Computed values

hybrid DFT (HSE06) run on rhombohedral KInO2 (R-3m) finished: V/N = 14 A^3/atom
vdW-DF-cx run on monoclinic AuAgSn4 (P2/m) finished: V/N = 26 A^3/atom
DFT (r2SCAN) run on monoclinic Ba3Sr5Sn16 (Pm) (remark: doubtful: it includes the strain energy of another functional's geometry) finished: ΔE_f = -0.5 eV per atom
DFT (PBEsol) run on trigonal SrLuZn2Ga2 (P-3m1) finished: V/N = 21 A^3/atom